Relaxed structures from a DFT study of a Si vacancy near the interface of SiO2 on Si(111)

They can include metastable forms and reference structures, such as a clean host or a free molecule. Learned potentials proposed many of the starting structures, and made any amorphous part.

A periodic cell (H6O85Si181, charge -2), relaxed in r2SCAN:
272
Lattice="11.5491 0 0 0 13.3358 0 -0.2515 0.7446 30.4363" pbc="T T T"
Si 9.538 3.646 0.563
Si 7.611 0.223 0.657
Si 11.432 0.309 0.706
Si 1.949 3.478 0.746
Si 0.027 6.931 0.746
Si 3.747 6.957 0.739
Si 1.844 10.307 0.727
Si 9.58 10.293 0.689
Si 5.601 10.361 0.695
Si 3.776 0.417 0.795
Si 5.668 3.625 0.824
Si 7.609 6.882 0.852
Si 7.643 2.484 1.399
Si 7.584 9.198 1.363
Si 11.451 2.532 1.451
Si 1.892 5.745 1.498
Si 9.604 5.832 1.484
Si 3.746 9.18 1.52
Si 11.484 9.169 1.505
Si 5.669 12.549 1.518
Si 9.537 12.509 1.515
Si 1.843 12.55 1.453
Si 5.651 5.845 1.587
Si 3.812 2.529 1.765
Si 7.643 2.502 3.796
Si 11.461 2.527 3.835
Si 9.582 5.83 3.843
Si 7.618 9.197 3.773
Si 1.842 12.532 3.833
Si 1.868 5.807 3.864
Si 5.679 5.853 3.92
Si 3.771 9.183 3.868
Si 11.469 9.184 3.86
Si 5.688 12.53 3.877
Si 9.543 12.551 3.886
Si 3.785 2.521 4.058
Si 7.633 4.723 4.6
Si 1.846 8.053 4.623
Si 5.708 8.092 4.641
Si 9.531 8.069 4.613
Si 3.756 11.411 4.65
Si 7.621 11.406 4.634
Si 11.466 11.418 4.644
Si 1.816 1.398 4.683
Si 5.738 1.4 4.694
Si 9.545 1.451 4.704
Si 11.486 4.725 4.659
Si 3.773 4.755 4.749
Si 1.823 1.402 7.045
Si 5.73 1.401 7.042
Si 7.66 4.73 6.955
Si 11.458 4.735 7.002
Si 9.548 8.047 6.988
Si 1.847 8.067 6.978
Si 5.716 8.086 6.998
Si 3.767 11.408 7.015
Si 7.639 11.42 7.003
Si 11.457 11.435 7.008
Si 9.544 1.552 7.107
Si 3.778 4.74 7.079
Si 3.774 0.292 7.799
Si 7.66 0.312 7.82
Si 11.425 0.327 7.832
Si 1.83 3.631 7.817
Si 5.736 3.633 7.792
Si -0.055 6.948 7.78
Si 7.612 6.933 7.775
Si 3.78 6.981 7.787
Si 1.826 10.288 7.767
Si 5.709 10.303 7.785
Si 9.55 10.274 7.779
Si 9.543 3.809 8.019
Si 5.74 3.566 10.145
Si 7.782 6.633 10.115
Si 11.334 6.67 10.121
Si 3.789 6.963 10.135
Si 1.765 10.226 10.121
Si 5.771 10.224 10.14
Si 9.558 10.239 10.146
Si 7.663 0.395 10.173
Si 11.38 0.434 10.19
Si 1.849 3.589 10.171
Si 3.77 13.552 10.167
Si 9.59 4.74 10.482
Si 3.799 2.473 10.883
Si 7.816 2.708 10.877
Si 11.3 2.787 10.909
Si 1.866 5.829 10.885
Si 5.7 5.795 10.883
Si 7.698 8.975 10.872
Si 11.416 8.976 10.902
Si 3.768 9.194 10.871
Si 1.76 12.493 10.877
Si 5.766 12.485 10.923
Si 9.518 12.501 10.952
Si 9.603 5.625 12.971
Si 7.643 2.437 13.207
Si -0.071 2.475 13.228
Si 3.816 2.494 13.231
Si 3.766 9.119 13.212
Si 7.668 9.083 13.235
Si 1.819 12.406 13.221
Si 5.711 5.749 13.25
Si 1.869 5.772 13.256
Si 11.432 9.056 13.281
Si 5.713 12.443 13.287
Si 9.506 12.468 13.326
Si 1.877 1.332 13.836
Si 7.697 4.656 13.931
Si 5.704 7.998 13.925
Si 5.723 1.359 14.013
Si -0.071 4.674 14.038
Si 9.519 7.832 13.998
Si 1.864 7.992 14.033
Si 3.766 11.322 14.006
Si 11.416 11.309 14.039
Si 9.564 1.377 14.099
Si 7.604 11.29 14.149
Si 3.776 4.695 14.159
Si 1.923 1.317 16.123
Si 7.701 4.63 16.246
Si 5.696 8.007 16.247
Si 5.712 1.381 16.358
Si -0.014 4.689 16.383
Si 9.474 7.882 16.435
Si 1.885 8.008 16.395
Si 3.738 11.317 16.357
Si 11.37 11.322 16.403
Si 9.602 1.382 16.5
Si 3.779 4.698 16.612
Si 7.55 11.293 16.578
Si 3.795 13.554 17.031
Si 7.453 6.758 17.148
Si 1.766 10.246 17.084
Si 0.059 13.587 17.058
Si 1.816 3.426 17.15
Si 5.808 3.612 17.152
Si 9.62 3.652 17.243
Si -0.047 6.91 17.16
Si 7.606 13.61 17.156
Si 3.856 7.016 17.294
Si 5.558 10.122 17.255
Si 9.484 10.103 17.256
H 3.749 13.569 18.512
O 1.537 2.962 18.739
O 6.921 6.455 18.719
O 1.651 10.295 18.726
O 0.528 13.753 18.654
O 7.412 0.49 18.792
O 6.139 3.851 18.773
O 9.735 3.879 18.896
O 4.144 7.409 18.91
O 5.253 9.824 18.884
O 9.53 9.87 18.918
Si 1.191 1.6 19.539
Si 0.15 6.825 19.483
Si 6.565 5.154 19.643
Si 4.544 8.699 19.839
H 1.189 5.842 19.877
O 10.241 6.271 20.047
O 0.591 8.281 20.126
Si 1.622 9.545 20.144
O 7.995 11.636 20.074
Si 8.027 13.244 20.145
Si 9.521 4.813 20.209
O 2.527 1.054 20.276
Si 8.917 10.336 20.334
O 9.534 13.772 20.347
O 7.926 4.886 20.478
O 3.147 9.161 20.52
O 0.128 1.892 20.723
O 5.311 5.359 20.672
O 5.535 8.475 21.136
O 8.002 9.218 21.058
O 1.15 10.639 21.236
Si 10.636 0.881 21.43
O 10.084 10.69 21.379
O 7.197 13.744 21.409
O 4.769 1.381 21.536
O 10.146 4.165 21.539
Si 3.17 1.448 21.69
O -0.154 12.888 21.945
Si 6.716 9.15 22.038
Si -0.108 11.274 22.001
O 2.722 2.948 22.128
Si 5.19 5.501 22.274
Si 6.032 0.862 22.384
O 10.009 1.768 22.645
O 1.395 6.833 22.594
O 6.318 10.624 22.594
O 6.638 6.082 22.678
O 3.945 6.438 22.762
Si 10.434 3.329 22.872
O 2.661 13.763 22.854
H 0.612 7.251 22.957
O 5.112 4.098 23.082
O 0.428 3.392 23.261
O 5.565 12.978 23.31
O 6.609 2.001 23.362
O 7.099 8.402 23.449
Si 1.996 3.376 23.518
O -0.01 10.825 23.542
Si 2.556 6.341 23.612
Si 6.044 11.56 23.878
Si 7.023 6.887 24.006
Si 5.996 3.261 24.141
O 9.7 3.998 24.135
O 2.441 4.803 24.063
Si 2.287 0.702 24.413
O 8.425 6.323 24.622
O 2.375 2.293 24.659
O 0.763 13.606 24.681
O 7.225 4.052 24.798
O 4.826 11.031 24.796
O 7.339 11.754 24.85
O 2.298 10.883 24.926
H 9.869 13.097 24.872
O 2.382 7.139 25.022
Si 0.716 10.581 24.95
Si 8.645 4.758 25.062
O 5.798 6.617 25.057
O 0.59 9.019 25.291
O 5.04 2.827 25.369
O 3.321 13.239 25.363
Si 3.551 11.649 25.578
Si 11.115 13.067 25.633
O 0.014 11.55 26.039
Si 1.482 7.943 26.099
Si 7.541 11.994 26.444
O 9.087 4.668 26.614
Si 5.741 6.268 26.644
O 7.515 13.564 26.824
Si 5.086 3.246 26.933
O 8.945 11.325 26.9
O 10.954 13.971 26.95
O 5.799 4.702 27.026
O 0.355 7.149 26.975
O 7.056 7.023 27.159
O 2.495 8.61 27.174
O 3.759 11.423 27.168
O 4.374 6.804 27.284
O 6.362 11.274 27.251
O 3.623 3.321 27.584
O 5.906 2.125 27.744
O 8.471 2.433 27.802
O 10.926 3.159 27.793
O 10.634 9.399 27.793
O 1.559 1.781 27.927
Si 9.415 3.726 27.896
Si 7.302 1.356 27.967
Si 3.773 8.095 28.029
O 4.917 9.23 28.032
Si 5.024 10.84 28.006
Si -0.04 1.667 28.051
O 9.479 7.074 28.1
Si 10.917 7.813 28.089
Si 9.312 10.298 28.097
O 8.071 9.256 28.23
Si 7.976 7.644 28.299
Si 2.683 2.647 28.705
O 9.22 4.457 29.328
O 7.332 0.723 29.447
O 11.068 1.091 29.49
O 0.026 7.651 29.543
O 3.366 7.706 29.526
O 9.462 11.13 29.468
O 5.074 11.377 29.514
O 3.513 1.593 29.622
O 1.979 3.83 29.579
O 7.269 7.252 29.677
H 1.602 11.013 29.668
H 5.248 4.385 29.778

A periodic cell (H6O85Si181, charge -2), relaxed in r2SCAN:
272
Lattice="11.5491 0 0 0 13.3358 0 -0.2515 0.7446 30.4363" pbc="T T T"
Si 9.541 3.61 0.592
Si 7.619 0.217 0.702
Si 11.437 0.294 0.734
Si 1.849 10.272 0.725
Si 5.612 10.34 0.691
Si 9.587 10.276 0.703
Si 3.785 0.391 0.804
Si 1.95 3.451 0.791
Si 0.022 6.882 0.768
Si 3.755 6.899 0.797
Si 5.691 3.593 0.876
Si 7.621 6.836 0.885
Si 7.592 9.161 1.354
Si 1.85 12.519 1.45
Si 7.661 2.467 1.484
Si 11.451 2.511 1.512
Si 9.608 5.783 1.548
Si 3.756 9.146 1.511
Si 11.487 9.129 1.495
Si 5.676 12.523 1.53
Si 9.545 12.489 1.543
Si 1.875 5.707 1.566
Si 5.681 5.801 1.665
Si 3.821 2.496 1.787
Si 11.471 9.133 3.848
Si 7.623 9.152 3.761
Si 1.845 12.5 3.828
Si 7.673 2.481 3.889
Si 11.446 2.505 3.91
Si 1.823 5.742 3.946
Si 9.588 5.767 3.922
Si 3.776 9.139 3.861
Si 5.694 12.499 3.883
Si 9.549 12.53 3.918
Si 5.738 5.788 4.012
Si 3.792 2.484 4.076
Si 1.848 8.01 4.621
Si 9.534 8.027 4.615
Si 5.713 8.054 4.641
Si 3.759 11.375 4.638
Si 7.625 11.357 4.615
Si 11.473 11.365 4.618
Si 1.818 1.364 4.691
Si 5.746 1.366 4.71
Si 3.779 4.723 4.747
Si 9.555 1.413 4.815
Si 7.696 4.663 4.821
Si 11.439 4.664 4.858
Si 1.818 1.367 7.046
Si 5.744 1.366 7.05
Si 1.857 8.027 6.97
Si 9.547 8.018 6.988
Si 5.713 8.052 6.991
Si 7.628 11.349 6.971
Si 3.768 11.385 6.999
Si 11.477 11.362 6.97
Si 3.781 4.706 7.057
Si 9.551 1.521 7.243
Si 7.792 4.616 7.255
Si 11.34 4.621 7.274
Si 1.842 10.245 7.747
Si 7.663 0.218 7.774
Si 11.436 0.225 7.788
Si 3.777 0.275 7.785
Si 1.845 3.616 7.79
Si 5.727 3.614 7.767
Si -0.054 6.918 7.765
Si 3.784 6.939 7.768
Si 7.61 6.913 7.778
Si 9.555 10.244 7.759
Si 5.697 10.267 7.768
Si 9.566 3.567 8.911
Si -0.079 0.256 10.132
Si 7.609 0.251 10.11
Si 1.85 3.575 10.121
Si 5.741 3.571 10.095
Si 3.785 6.921 10.114
Si 7.655 6.944 10.13
Si 11.463 6.953 10.112
Si 1.837 10.246 10.099
Si 5.701 10.27 10.122
Si 9.556 10.276 10.126
Si 3.776 0.27 10.15
Si 7.799 2.545 10.586
Si 11.311 2.57 10.573
Si 9.568 5.661 10.62
Si 3.804 2.524 10.874
Si 1.846 5.814 10.873
Si 5.711 5.801 10.873
Si 3.768 9.147 10.863
Si -0.084 9.15 10.93
Si 7.631 9.167 10.902
Si 1.841 12.458 10.872
Si 5.701 12.479 10.919
Si 9.524 12.494 10.925
Si 7.713 2.503 13.003
Si 11.401 2.534 12.987
Si 9.578 5.802 13.025
Si 3.812 2.537 13.205
Si 1.87 5.82 13.233
Si 5.693 5.799 13.231
Si 3.763 9.166 13.203
Si 1.827 12.456 13.21
Si -0.101 9.14 13.3
Si 7.642 9.177 13.257
Si 5.706 12.496 13.277
Si 9.503 12.501 13.295
Si 1.819 1.414 13.72
Si 7.685 4.694 13.846
Si 5.771 1.44 13.904
Si -0.086 4.703 13.922
Si 5.696 8.048 13.923
Si 9.568 1.426 14.005
Si 1.866 8.038 14.028
Si 9.51 7.972 14.038
Si 3.765 11.374 14.016
Si 11.422 11.379 14.042
Si 3.766 4.732 14.137
Si 7.592 11.366 14.16
Si 1.885 1.379 16.015
Si 7.697 4.67 16.176
Si 5.687 8.055 16.242
Si 5.748 1.437 16.261
Si -0.037 4.713 16.288
Si 9.602 1.429 16.418
Si 1.882 8.048 16.388
Si 3.734 11.366 16.365
Si 11.37 11.372 16.4
Si 9.472 7.946 16.458
Si 3.768 4.737 16.584
Si 7.546 11.342 16.583
Si 3.79 13.644 16.909
Si 0.06 13.639 17.01
Si 1.799 3.463 17.093
Si 5.805 3.653 17.099
Si 7.448 6.795 17.115
Si -0.05 6.925 17.118
Si 1.761 10.289 17.085
Si 7.617 13.66 17.121
Si 9.609 3.686 17.186
Si 3.852 7.051 17.284
Si 5.553 10.168 17.263
Si 9.485 10.165 17.272
H 3.733 13.769 18.386
O 0.539 0.469 18.6
O 1.52 3.003 18.684
O 6.135 3.876 18.722
O 6.922 6.463 18.681
O 1.639 10.321 18.726
O 7.454 0.549 18.759
O 9.732 3.901 18.84
O 4.147 7.429 18.901
O 5.249 9.849 18.887
O 9.54 9.951 18.933
Si 0.155 6.814 19.446
Si 1.197 1.642 19.5
Si 6.561 5.166 19.611
H 1.197 5.833 19.839
Si 4.541 8.717 19.837
O 10.248 6.267 20.018
O 0.597 8.27 20.083
Si 1.61 9.546 20.131
O 7.963 11.684 20.084
Si 8.033 13.294 20.126
O 2.537 1.105 20.241
Si 9.518 4.813 20.172
Si 8.897 10.39 20.346
O 9.553 13.778 20.34
O 7.925 4.891 20.439
O 3.139 9.176 20.509
O 0.139 1.908 20.695
O 5.321 5.367 20.659
O 7.99 9.244 21.037
O 5.531 8.484 21.131
O 1.114 10.613 21.236
Si 10.66 0.891 21.416
O 10.046 10.738 21.415
O 7.2 13.836 21.372
O 4.759 1.402 21.538
O 10.129 4.152 21.503
Si 3.159 1.473 21.675
O -0.125 12.899 21.93
Si 6.717 9.154 22.033
Si -0.118 11.284 22.012
O 2.712 2.971 22.119
Si 5.197 5.506 22.266
Si 6.033 0.889 22.374
O 10.038 1.773 22.636
O 1.413 6.855 22.595
O 6.324 10.622 22.599
O 6.646 6.077 22.678
O 3.956 6.447 22.761
O 2.64 13.784 22.832
Si 10.429 3.345 22.854
H 0.625 7.261 22.96
O 5.108 4.103 23.073
O 0.421 3.451 23.241
O 5.593 12.979 23.275
O 6.592 2.009 23.382
O 7.109 8.395 23.435
Si 1.988 3.4 23.51
Si 2.568 6.358 23.619
O -0.007 10.837 23.553
Si 6.053 11.569 23.876
Si 7.027 6.885 24.009
O 9.677 4.002 24.113
O 2.451 4.818 24.067
Si 5.98 3.275 24.151
Si 2.271 0.711 24.398
O 2.349 2.303 24.644
O 8.426 6.322 24.633
O 0.753 13.606 24.681
O 7.213 4.06 24.808
O 4.821 11.053 24.78
O 2.298 10.883 24.936
O 7.338 11.757 24.861
H 9.862 13.103 24.907
O 2.384 7.154 25.031
Si 0.717 10.583 24.965
Si 8.64 4.754 25.069
O 5.804 6.623 25.063
O 0.59 9.023 25.317
O 3.313 13.248 25.343
O 5.015 2.86 25.379
Si 3.551 11.66 25.574
Si 11.117 13.07 25.654
Si 1.473 7.933 26.122
O 0.016 11.551 26.053
Si 7.533 11.948 26.466
O 9.088 4.65 26.619
Si 5.738 6.278 26.654
Si 5.088 3.259 26.949
O 8.936 11.269 26.912
O 7.491 13.506 26.887
O 5.808 4.713 27.042
O 0.336 7.126 26.972
O 10.973 13.967 26.976
O 7.035 7.055 27.18
O 2.463 8.573 27.236
O 6.355 11.182 27.233
O 3.766 11.428 27.163
O 4.362 6.804 27.281
O 3.632 3.334 27.619
O 5.916 2.125 27.733
O 8.485 2.4 27.77
O 10.931 3.16 27.8
O 10.635 9.366 27.838
O 1.57 1.785 27.945
Si 9.412 3.705 27.904
Si 7.302 1.346 27.986
Si 5.011 10.822 28.019
Si -0.029 1.672 28.074
O 9.466 7.041 28.098
Si 10.908 7.772 28.107
Si 3.747 8.055 28.084
O 4.86 9.219 28.11
Si 9.315 10.273 28.135
Si 7.973 7.619 28.337
O 8.079 9.232 28.319
Si 2.691 2.646 28.734
O 9.203 4.405 29.352
O 7.335 0.769 29.486
O 11.074 1.114 29.518
O 9.474 11.142 29.481
O 5.094 11.398 29.512
O 3.527 1.583 29.633
O 1.974 3.813 29.618
O 0.01 7.57 29.56
O 3.379 7.603 29.576
O 7.288 7.181 29.712
H 1.607 10.979 29.666
H 5.304 4.357 29.826

A periodic cell (H6O85Si181, charge -1, net moment 1 μB), relaxed in r2SCAN:
272
Lattice="11.5491 0 0 0 13.3358 0 -0.2515 0.7446 30.4363" pbc="T T T"
Si 7.594 0.189 0.644
Si 9.525 3.613 0.56
Si 11.422 0.275 0.701
Si 1.935 3.442 0.741
Si 0.015 6.889 0.741
Si 3.734 6.918 0.749
Si 9.577 10.248 0.675
Si 1.842 10.263 0.733
Si 5.596 10.321 0.697
Si 3.763 0.379 0.782
Si 5.65 3.588 0.811
Si 7.603 6.837 0.85
Si 7.624 2.451 1.383
Si 11.438 2.5 1.45
Si 7.58 9.151 1.351
Si 1.833 12.511 1.443
Si 1.873 5.704 1.507
Si 9.595 5.792 1.494
Si 3.743 9.138 1.534
Si 11.479 9.126 1.502
Si 5.656 12.512 1.508
Si 9.524 12.459 1.477
Si 5.642 5.803 1.585
Si 3.798 2.49 1.754
Si 7.622 2.457 3.775
Si 11.443 2.486 3.833
Si 7.611 9.138 3.757
Si 1.832 12.49 3.823
Si 9.529 12.47 3.833
Si 1.832 5.752 3.881
Si 5.669 5.798 3.92
Si 9.569 5.781 3.855
Si 3.77 9.13 3.883
Si 11.467 9.134 3.857
Si 5.674 12.484 3.863
Si 3.766 2.478 4.046
Si 9.523 1.358 4.615
Si 7.624 4.671 4.612
Si 1.838 8 4.63
Si 5.713 8.032 4.647
Si 9.528 8.022 4.61
Si 7.605 11.344 4.601
Si 3.746 11.366 4.642
Si 11.458 11.371 4.626
Si 1.799 1.356 4.673
Si 5.719 1.355 4.674
Si 3.751 4.71 4.737
Si 11.446 4.669 4.716
Si 5.706 1.349 7.018
Si 1.8 1.361 7.034
Si 9.502 1.389 6.975
Si 7.649 4.641 6.977
Si 1.842 8.007 6.987
Si 5.735 8.013 7.011
Si 9.552 8.012 6.987
Si 7.616 11.338 6.964
Si 3.759 11.358 7.005
Si 11.454 11.386 6.993
Si 11.366 4.631 7.088
Si 3.741 4.698 7.063
Si 7.618 0.212 7.766
Si 3.752 0.253 7.784
Si 11.402 0.279 7.805
Si 1.8 3.592 7.815
Si 5.693 3.589 7.762
Si 3.786 6.932 7.784
Si 7.655 6.859 7.791
Si 11.476 6.888 7.784
Si 1.817 10.243 7.76
Si 5.699 10.238 7.775
Si 9.544 10.242 7.769
Si 9.444 3.507 7.998
Si 7.588 0.271 10.116
Si 5.767 3.566 10.101
Si -0.001 6.913 10.147
Si 3.858 6.963 10.129
Si 5.756 10.209 10.131
Si 1.807 10.316 10.112
Si 9.575 10.277 10.136
Si 3.757 0.256 10.15
Si 11.318 0.506 10.158
Si 1.797 3.619 10.164
Si 7.823 6.718 10.155
Si 7.839 2.538 10.678
Si 3.796 2.511 10.875
Si 11.173 2.918 10.873
Si 9.848 5.476 10.901
Si 1.958 5.841 10.915
Si 5.773 5.784 10.898
Si 7.717 9.044 10.902
Si -0.072 9.144 10.947
Si 3.772 9.198 10.875
Si 5.707 12.445 10.917
Si 9.502 12.523 10.942
Si 1.741 12.586 10.866
Si 7.712 2.489 13.074
Si 3.837 2.55 13.217
Si -0.1 2.562 13.195
Si 9.656 5.822 13.222
Si 3.785 9.179 13.216
Si 1.823 12.484 13.21
Si 1.919 5.83 13.282
Si 5.739 5.799 13.259
Si -0.074 9.15 13.321
Si 7.673 9.16 13.263
Si 5.718 12.498 13.279
Si 9.51 12.518 13.318
Si 1.874 1.417 13.799
Si 7.72 4.688 13.902
Si 5.719 8.052 13.936
Si 5.775 1.433 13.952
Si 3.768 11.39 14.011
Si 9.572 1.43 14.087
Si -0.005 4.729 14.091
Si 9.544 8.013 14.117
Si 1.894 8.053 14.055
Si -0.116 11.396 14.057
Si 3.814 4.737 14.175
Si 7.605 11.362 14.164
Si 1.919 1.384 16.089
Si 7.724 4.668 16.223
Si 5.747 1.435 16.306
Si 5.709 8.058 16.255
Si 0.018 4.739 16.426
Si 1.905 8.061 16.412
Si 3.744 11.376 16.365
Si 11.382 11.381 16.416
Si 9.611 1.432 16.489
Si 9.495 7.957 16.516
Si 3.806 4.741 16.626
Si 7.56 11.344 16.593
Si 0.073 13.643 17.047
Si 3.81 13.633 16.978
Si 5.837 3.65 17.143
Si 7.466 6.799 17.142
Si 1.777 10.301 17.099
Si 1.846 3.466 17.171
Si 9.636 3.697 17.244
Si -0.019 6.963 17.188
Si 7.619 13.659 17.154
Si 3.873 7.061 17.304
Si 5.564 10.175 17.264
Si 9.5 10.175 17.3
H 3.766 13.71 18.458
O 0.549 0.465 18.635
O 6.933 6.47 18.7
O 1.649 10.336 18.736
O 7.424 0.533 18.786
O 1.584 2.987 18.752
O 6.182 3.869 18.758
O 9.738 3.92 18.893
O 4.154 7.449 18.914
O 5.253 9.867 18.885
O 9.559 9.95 18.953
Si 1.212 1.626 19.548
Si 0.173 6.861 19.512
Si 6.582 5.176 19.64
Si 4.549 8.74 19.847
H 1.21 5.876 19.899
O 10.257 6.306 20.047
O 0.603 8.319 20.145
O 7.979 11.674 20.085
Si 8.031 13.283 20.145
Si 9.535 4.848 20.216
Si 1.625 9.59 20.159
O 2.53 1.051 20.289
O 9.546 13.791 20.339
Si 8.914 10.388 20.367
O 7.941 4.926 20.482
O 3.153 9.207 20.523
O 0.133 1.92 20.714
O 5.321 5.377 20.656
O 5.543 8.497 21.13
O 8.006 9.248 21.064
O 1.141 10.681 21.243
Si 10.64 0.911 21.429
O 10.068 10.744 21.421
O 7.203 13.797 21.401
O 10.168 4.195 21.535
O 4.766 1.39 21.551
Si 3.167 1.445 21.709
Si 6.719 9.169 22.045
Si -0.109 11.313 22.025
O -0.146 12.926 21.959
O 2.707 2.943 22.139
Si 5.188 5.516 22.263
Si 6.039 0.884 22.392
O 10.004 1.8 22.634
O 1.378 6.819 22.599
O 6.311 10.641 22.59
O 6.63 6.103 22.676
O 3.935 6.446 22.741
Si 10.432 3.359 22.875
O 2.662 13.76 22.872
H 0.609 7.255 22.974
O 5.109 4.108 23.06
O 0.421 3.417 23.282
O 5.589 12.996 23.318
O 6.617 2.024 23.365
Si 1.991 3.381 23.532
O 7.09 8.417 23.454
Si 2.555 6.343 23.608
O 0 10.848 23.558
Si 6.046 11.57 23.882
Si 7.008 6.901 24.013
Si 5.985 3.281 24.134
O 9.678 4.025 24.124
O 2.458 4.806 24.067
Si 2.278 0.702 24.43
O 8.409 6.341 24.634
O 2.36 2.294 24.671
O 0.755 13.603 24.694
O 7.205 4.077 24.8
O 4.823 11.047 24.795
O 2.301 10.876 24.942
O 7.342 11.735 24.854
H 9.865 13.067 24.869
O 2.387 7.148 25.014
Si 0.719 10.58 24.967
Si 8.629 4.774 25.065
O 5.778 6.623 25.056
O 5.018 2.839 25.349
O 0.585 9.015 25.294
O 3.312 13.241 25.382
Si 3.55 11.651 25.588
Si 11.106 13.054 25.639
Si 1.478 7.934 26.097
O 0.018 11.544 26.059
Si 7.542 11.967 26.448
O 9.073 4.657 26.615
Si 5.721 6.257 26.642
O 7.518 13.537 26.826
Si 5.071 3.235 26.919
O 8.944 11.29 26.897
O 5.781 4.691 27.025
O 0.354 7.123 26.962
O 10.924 13.962 26.95
O 7.038 7.006 27.161
O 2.479 8.596 27.188
O 3.763 11.413 27.176
O 4.355 6.786 27.289
O 6.365 11.245 27.259
O 3.611 3.299 27.58
O 5.895 2.104 27.713
O 8.458 2.418 27.805
O 10.914 3.149 27.793
O 10.633 9.362 27.787
O 1.544 1.76 27.915
Si 9.401 3.712 27.893
Si 7.289 1.339 27.954
Si -0.055 1.655 28.045
Si 3.757 8.075 28.039
O 4.904 9.207 28.043
Si 5.023 10.816 28.009
O 9.472 7.039 28.083
Si 10.911 7.775 28.078
Si 9.312 10.26 28.089
O 8.069 9.223 28.24
Si 7.972 7.61 28.296
Si 2.67 2.62 28.695
O 9.209 4.438 29.33
O 7.303 14.043 29.437
O 11.063 1.081 29.489
O 0.009 7.605 29.539
O 3.352 7.68 29.537
O 9.47 11.09 29.461
O 5.069 11.346 29.522
O 3.497 1.562 29.612
O 1.965 3.8 29.576
O 7.279 7.203 29.678
H 1.611 10.958 29.676
H 5.224 4.356 29.766
